DFT results

* rhombohedral bismuth(III) selenide, Mo(Bi) defect: DD-RSH-CAM nearest-neighbour Mo–Se distance, charge state 0 2.64 Å, off-centre displacement of the Mo atom at charge 0 0.28 Å